First-principles data

At the MACE-MPA-0 (machine-learned potential) level, CaMgZn2Al [I-4m2] shows a Voigt–Reuss–Hill shear modulus of 23.11 GPa, a VRH Young's modulus of 59.84 GPa, an elastic stiffness constant C$_{11}$ of 63.29 GPa, an elastic stiffness constant C$_{12}$ of 39.07 GPa, an elastic stiffness constant C$_{13}$ of 38.53 GPa and an elastic stiffness constant C$_{33}$ of 80.64 GPa.
At the PET-OMat-S (machine-learned potential) level, CsIrS2 [R3m] shows a Voigt–Reuss–Hill shear modulus of 37.14 GPa, a VRH Young's modulus of 94.26 GPa, an elastic stiffness constant C$_{11}$ of 141.7 GPa, an elastic stiffness constant C$_{12}$ of 44.40 GPa, an elastic stiffness constant C$_{13}$ of 36.12 GPa and an elastic stiffness constant C$_{33}$ of 103.9 GPa.
At the PET-OMat-S (machine-learned potential) level, GaB2N2P [I-4m2] shows a Voigt–Reuss–Hill shear modulus of 151.6 GPa, a VRH Young's modulus of 360.0 GPa, an elastic stiffness constant C$_{11}$ of 404.0 GPa, an elastic stiffness constant C$_{12}$ of 36.41 GPa, an elastic stiffness constant C$_{13}$ of 116.0 GPa and an elastic stiffness constant C$_{33}$ of 390.2 GPa.
At the MACE-MPA-0 (machine-learned potential) level, tetragonal La$_6$Sn$_3$O$_2$ [I4/mmm] shows a Voigt–Reuss–Hill shear modulus of 22.97 GPa, a VRH Young's modulus of 59.92 GPa, an elastic stiffness constant C$_{11}$ of 75.81 GPa, an elastic stiffness constant C$_{12}$ of 45.51 GPa, an elastic stiffness constant C$_{13}$ of 31.54 GPa and an elastic stiffness constant C$_{33}$ of 90.83 GPa.
At the PET-OMat-S (machine-learned potential) level, rhombohedral Zr$_2$Co$_3$Al [R-3m] shows a Voigt–Reuss–Hill shear modulus of 75.70 GPa, a VRH Young's modulus of 196.1 GPa, an elastic stiffness constant C$_{11}$ of 293.0 GPa, an elastic stiffness constant C$_{12}$ of 74.18 GPa, an elastic stiffness constant C$_{13}$ of 105.8 GPa and an elastic stiffness constant C$_{33}$ of 281.4 GPa.
According to PET-OMAD-S (machine-learned potential), rhombohedral NaSr$_2$LiCl$_6$ [R3] has a Voigt–Reuss–Hill shear modulus of 9.15 GPa, a VRH Young's modulus of 23.98 GPa, an elastic stiffness constant C$_{11}$ of 36.94 GPa, an elastic stiffness constant C$_{12}$ of 19.57 GPa, an elastic stiffness constant C$_{13}$ of 15.06 GPa and an elastic stiffness constant C$_{33}$ of 23.44 GPa.
At the PET-OMat-S (machine-learned potential) level, triclinic CuHg$_2$GaTe$_3$S [P1] shows a Voigt–Reuss–Hill shear modulus of 18.29 GPa, a VRH Young's modulus of 48.03 GPa, a maximum phonon frequency at Γ (simulation cell) of 289.4 cm-1, a mixing enthalpy with respect to I-4 CuHg$_2$GaTe$_4$ and I-4 CuHg$_2$GaS$_4$ of 14.25 meV/atom, a VRH Poisson's ratio of 0.313 and a longitudinal sound speed in the polycrystalline material of 3.179 km/s.
According to MACE-MPA-0 (machine-learned potential), orthorhombic SrLaRu [Cmcm] has a Voigt–Reuss–Hill shear modulus of 8.56 GPa, a VRH Young's modulus of 23.61 GPa, a VRH Poisson's ratio of 0.379, a longitudinal sound speed in the polycrystalline material of 2.817 km/s, a polycrystalline shear wave velocity of 1.242 km/s and a Debye temperature derived from elastic moduli of 130.6 K.
According to MACE-MPA-0 (machine-learned potential), rhombohedral V$_2$InN [R-3m] has a Voigt–Reuss–Hill shear modulus of 52.87 GPa, a VRH Young's modulus of 138.8 GPa, an elastic stiffness constant C$_{11}$ of 193.8 GPa, an elastic stiffness constant C$_{12}$ of 67.35 GPa, an elastic stiffness constant C$_{13}$ of 86.20 GPa and an elastic stiffness constant C$_{33}$ of 258.9 GPa.
According to MACE-MPA-0 (machine-learned potential), TaTiN [P31m] has a Voigt–Reuss–Hill shear modulus of 103.1 GPa, a VRH Young's modulus of 271.6 GPa, an elastic stiffness constant C$_{11}$ of 396.0 GPa, an elastic stiffness constant C$_{12}$ of 169.7 GPa, an elastic stiffness constant C$_{13}$ of 168.9 GPa and an elastic stiffness constant C$_{33}$ of 416.9 GPa.
According to PBEsol+D3(BJ), hexagonal CsLiSe [P-6m2] has a Voigt–Reuss–Hill shear modulus of 16.14 GPa, a VRH Young's modulus of 40.18 GPa, an elastic stiffness constant C$_{11}$ of 49.95 GPa, an elastic stiffness constant C$_{12}$ of 19.14 GPa and an elastic stiffness constant C$_{13}$ of 12.57 GPa.
According to MACE-MPA-0 (machine-learned potential), tetragonal TaNbN [P4/nmm] has a Voigt–Reuss–Hill shear modulus of 73.99 GPa, a VRH Young's modulus of 205.4 GPa, an elastic stiffness constant C$_{11}$ of 402.1 GPa, an elastic stiffness constant C$_{12}$ of 268.0 GPa, an elastic stiffness constant C$_{13}$ of 227.7 GPa and an elastic stiffness constant C$_{33}$ of 495.4 GPa.
According to SevenNet-l3i5 (machine-learned potential), tetragonal LaAuZn$_2$Ga [I-4m2] has a Voigt–Reuss–Hill shear modulus of 18.11 GPa, a VRH Young's modulus of 50.53 GPa, an elastic stiffness constant C$_{11}$ of 102.4 GPa, an elastic stiffness constant C$_{12}$ of 58.63 GPa, an elastic stiffness constant C$_{13}$ of 74.63 GPa and an elastic stiffness constant C$_{33}$ of 103.9 GPa.
According to SevenNet-l3i5 (machine-learned potential), monoclinic La$_2$MoWN$_6$ [Pm] (remark: doubtful) has a Voigt–Reuss–Hill shear modulus of 44.97 GPa, a VRH Young's modulus of 119.5 GPa, a maximum phonon frequency at Γ (simulation cell) of 815.3 cm-1, a VRH Poisson's ratio of 0.329, a longitudinal sound speed in the polycrystalline material of 4.739 km/s and a polycrystalline shear wave velocity of 2.393 km/s.
At the PET-OMat-S (machine-learned potential) level, Ni2InSb [P-6m2] shows a Voigt–Reuss–Hill shear modulus of 37.03 GPa, a VRH Young's modulus of 99.64 GPa, an elastic stiffness constant C$_{11}$ of 140.7 GPa, an elastic stiffness constant C$_{12}$ of 99.53 GPa, an elastic stiffness constant C$_{13}$ of 81.57 GPa and an elastic stiffness constant C$_{33}$ of 160.5 GPa.
According to SevenNet-0 (machine-learned potential), BaRh3Al2 [P6/mmm] has a Voigt–Reuss–Hill shear modulus of 37.68 GPa, a VRH Young's modulus of 101.3 GPa, an elastic stiffness constant C$_{11}$ of 143.0 GPa, an elastic stiffness constant C$_{12}$ of 66.71 GPa, an elastic stiffness constant C$_{13}$ of 104.4 GPa and an elastic stiffness constant C$_{33}$ of 175.1 GPa.
According to PET-OMat-S (machine-learned potential), monoclinic Ni$_6$Au$_3$Zn$_2$Cu [C2/m] has a Voigt–Reuss–Hill shear modulus of 49.54 GPa, a VRH Young's modulus of 134.8 GPa, a maximum phonon frequency at Γ (simulation cell) of 232.6 cm-1, a mixing enthalpy with respect to P4/mmm Ni$_2$AuZn and P4/mmm Ni$_2$AuCu of 5.286 meV/atom, a VRH Poisson's ratio of 0.360 and a longitudinal sound speed in the polycrystalline material of 4.343 km/s.
According to DFT-PBEsol, trigonal BaLuO$_6$I [P312] has a Voigt–Reuss–Hill shear modulus of 33.20 GPa, a VRH Young's modulus of 87.47 GPa, an elastic stiffness constant C$_{11}$ of 168.2 GPa, an elastic stiffness constant C$_{12}$ of 93.52 GPa and an elastic stiffness constant C$_{13}$ of 45.84 GPa.
At the SevenNet-0 (machine-learned potential) level, ZnBi2SnO6 [R3] shows a Voigt–Reuss–Hill shear modulus of 27.00 GPa, a VRH Young's modulus of 73.14 GPa, an elastic stiffness constant C$_{11}$ of 165.2 GPa, an elastic stiffness constant C$_{12}$ of 103.2 GPa, an elastic stiffness constant C$_{13}$ of 40.37 GPa and an elastic stiffness constant C$_{33}$ of 104.4 GPa.
At the PET-OMAD-S (machine-learned potential) level, trigonal SrZrCu$_2$Zn$_2$ [P-3m1] shows a Voigt–Reuss–Hill shear modulus of 27.28 GPa, a VRH Young's modulus of 71.63 GPa, an elastic stiffness constant C$_{11}$ of 133.6 GPa, an elastic stiffness constant C$_{12}$ of 52.93 GPa, an elastic stiffness constant C$_{13}$ of 30.33 GPa and an elastic stiffness constant C$_{33}$ of 94.02 GPa.
According to PET-MAD-S 1.6 (machine-learned potential), cubic ordered In$_{0.75}$Ga$_{0.25}$Sb [P-43m] has a Voigt–Reuss–Hill shear modulus of 21.95 GPa, a VRH Young's modulus of 56.41 GPa, an elastic stiffness constant C$_{11}$ of 62.99 GPa, an elastic stiffness constant C$_{12}$ of 34.01 GPa, an elastic stiffness constant C$_{44}$ of 29.01 GPa and a VRH Poisson's ratio of 0.285.
According to GFN1-xTB (tight binding), InGa4As5 [I-4] has a Voigt–Reuss–Hill shear modulus of 26.97 GPa, a VRH Young's modulus of 70.35 GPa, an elastic stiffness constant C$_{11}$ of 90.44 GPa, an elastic stiffness constant C$_{12}$ of 41.63 GPa, an elastic stiffness constant C$_{13}$ of 47.24 GPa and an elastic stiffness constant C$_{33}$ of 85.99 GPa.
According to SevenNet-l3i5 (machine-learned potential), Sr2Mn2OSe2F2 [I4/mmm] has a Voigt–Reuss–Hill shear modulus of 27.29 GPa, a VRH Young's modulus of 71.72 GPa, a VRH Poisson's ratio of 0.314, a longitudinal sound speed in the polycrystalline material of 4.562 km/s, a polycrystalline shear wave velocity of 2.376 km/s and a Debye temperature derived from elastic moduli of 296.8 K.
According to PET-OMat-S (machine-learned potential), CGe2Si7 [R3m] has a Voigt–Reuss–Hill shear modulus of 55.73 GPa, a VRH Young's modulus of 137.8 GPa, an elastic stiffness constant C$_{11}$ of 153.6 GPa, an elastic stiffness constant C$_{12}$ of 50.18 GPa, an elastic stiffness constant C$_{13}$ of 44.14 GPa and an elastic stiffness constant C$_{33}$ of 203.2 GPa.